Formula	System	Theory	⁹¹Zr quadrupole coupling constant C_Q [MHz]	net unpaired spin inside the atomic Voronoi polyhedron [electrons]
monoclinic zirconium oxide	(C(O)–Al(Zr)) defect complex, charge +2, spin 1/2, on the O site with 3 Zr at a mean 2.09 Å, about C1 symmetry, nucleus: Zr with 6 O at 2.02 to 2.29 Å and 1 C at 2.63 Å, 2.63 Å from the atom with the most spin	r2SCAN on HSE06 geometries	51.8	0.119